formula  space group  case  functional  surface energy γ [J/m^2]
tetragonal SrLa4Te5 (strontium lanthanum telluride)  I4/mmm  (100) surface plane, slab thickness = 6.8 Å  r²SCAN  0.74